First-principles data

With DFT-PBE, we obtain for tin replacing arsenic (site 3 of 4) in ordered Ga₀.₂₅In₀.₇₅As (R3m, no. 160) (1 in 16) a calculated E_gap (HOMO-LUMO) of 0.000 eV.
Calculations on neutral antisite arsenic on the calcium sublattice in As2 Ca1 Pd2 (I4/mmm, no. 139) (25-atom cell) with DFT-r2SCAN yield an avg. 1NN radial relaxation around the defect (+ outward, − inward) of -0.012 angstrom and a largest displacement of a host atom of 0.180 angstrom.
Calculations on neutral antisite indium on the aluminum sublattice (site 1 of 2) in ordered Sc₀.₂₅In₀.₂₅Al₀.₅N (P2/m, no. 10) (32-atom cell, from the pure elements) with DFT-PBEsol yield a defect formation enthalpy ΔHf of 3.70 eV.
With MACE-MPA-0 (machine-learned potential), we obtain for Ba1 O6 Pb1 Sn2 (Pmm2, no. 25) a bulk modulus B of 119 GPa.
Calculations on neutral antisite molybdenum on the tellurium sublattice (site 2 of 4) in Mo1 S1 Te1 (P3m1, no. 156) (36-atom cell) with DFT (LDA) (remark: doubtful) yield a DOS within ~0.4 eV of EF of 0.250 states/eV per atom.
With r2SCAN+D3(BJ), we obtain for the (100) surface of MgSiO3 (C2/m) (20.7 Å film) (remark: doubtful: it includes the strain energy of another functional's geometry) a surface energy of 1.43 J/m2.
Calculations on ordered TlGaS₀.₅Se₁.₅ (P3m1, no. 156) with PBE+D3(BJ) yield a calculated bandgap of 0.00 eV.
With DFT-PBE, we obtain for a (010) film of PbGeO4 (about 10 Å thick ({110} on the underlying tetragonal axes), with Se for the outermost O) a mean nearest-neighbour distance of 2.042 angstrom, a height difference Δz between the highest and lowest atoms of 11.48 angstrom and a distance from a substituted site to the nearest host atom in the film of 2.605 angstrom.
With rev-vdW-DF2, we obtain for a neutral selenium vacancy in Cr1 Se2 (P6₃/mmc, no. 194) (under +1% of biaxial strain in the (0001) plane, 24-atom cell) (remark: doubtful) a total magnetic moment per cell of 4.083 μ_B and a highest spin moment of any atom of 1.695 μ_B.
With DFT-r2SCAN, we obtain for Cl6 K1 Rb1 Ti1 (F4̄3m, no. 216) a cell volume per atom of 26.9 Å^3/atom.
With PW91, we obtain for As2 Ca1 Zn2 (101̄1) (P3̄m1, no. 164) (9.7 Å film) an E_vac − E_CBM of 3.74 eV.
With DFT-HSE06, we obtain for ordered AlP₀.₆Sb₀.₄ (Cm, no. 8) a calculated bandgap of 1.38 eV.
With DFT-PBEsol, we obtain for a two-dimensional structure of Ga1 S1 an E_vac − E_CBM of 3.84 eV.
With DFT-PBEsol, we obtain for Pt1 Se1 Te1 (010) (Cm, no. 8) (5.9 Å film) a DOS within ~0.2 eV of EF of 0.432 states/eV per atom.
Calculations on ordered Sn₀.₂₅Si₀.₅Ge₀.₂₅O₂ (P1, no. 1) with DFT-PBEsol yield a GH of 21.28 GPa, a Hill Young's modulus EH of 40.68 GPa, a frequency of the highest optical mode at Γ in the computed cell of 1127 cm⁻¹ and a mixing energy relative to SnSi₃O₈ and SnGe₃O₈ in the C2 structure of 2.791 meV/atom.
With DFT-PBEsol, we obtain for C1 N1 Ti2 (110) (P4/mmm, no. 123) (6.4 Å film) a DOS within ~0.2 eV of EF of 0.320 states/eV per atom.